Simulation summary

According to MACE-MPA-0 (machine-learned potential), Ru3Ir (No. 59) has a V/N of 14 Å^3/atom.